Calculated properties

Cu3ZnW4O16 [P1]
functional: r2SCAN+U
free path beyond which half of the heat is carried at 300 K by the Boltzmann equation in r2SCAN+U: 23.5 nm
share of the heat-carrying phonons' scattering that is by four-phonon collisions at 300 K by the Boltzmann equation in r2SCAN+U: 12.0 %
share of the lattice thermal conductivity in r2SCAN+U at 300 K that is left in grains of 50 nm: 67.4 %

Cs2LiMnO4 [Cmc21]
functional: r2SCAN+U
free path beyond which half of the heat is carried at 300 K by the Boltzmann equation in r2SCAN+U: 11.0 nm
share of the heat-carrying phonons' scattering that is by four-phonon collisions at 300 K by the Boltzmann equation in r2SCAN+U: 16.3 %